First-principles data

1. Y5Ag2 (C2/c): DFT-r2SCAN formation energy -0.14 eV/atom
2. La3TeO7 (#63): DFT-r2SCAN formation energy -2.92 eV/atom